Simulation summary

DFT-r2SCAN predicts that a (001) slab of AlZn2Hf [P4/mmm, No. 123] has a specific surface energy of 1.81 J/m^2.